Calculated properties

the Σ5 (310)[001] symmetric tilt grain boundary in bcc Nb was studied in r2SCAN meta-GGA, where its minimum Nb-Nb distance equals 2.61 angstrom.